## Co2Pd2Ni3 [R3m], (11-20) surface, 3.9 Å film
PBEsol results
work function: 4.71 eV

## TiIr2 [Fd-3m]
PBEsol results
density of states within about 0.4 eV of the Fermi level: 1.211 states/eV per atom

## Ru3PtPd2Si3 [Pm], Pb_Pt defect, 1 in 4
BEEF-vdW results
remark: doubtful: it includes the strain energy of another functional's geometry
substitution energy: 3.53 eV

## RuNi4Al5 [P4/mmm], (1 0 1) surface, 11.4 Å film
r²SCAN results
mean distance to the nearest neighbour: 2.440 Å
distance between the film's outermost nuclei: 10.72 Å
shortest distance between two atoms: 2.352 Å

## Cs2NaTiF6 [Fm-3m], (110) surface, 12.3 Å film
PBEsol results
surface energy: 0.34 J/m²

## Sn5Ge2Si5 [P1]
r²SCAN results
calculated gap between filled and empty levels: 0.000 eV

## fcc nickel, W_Ni defect, 1 in 27
LDA results
spin polarisation near the Fermi level: -39.89 %
largest spin moment on one atom: 0.547 μB

## PdNi2 [P-3m1], (10-11) surface, 8.8 Å film
r²SCAN results
surface energy: 1.92 J/m²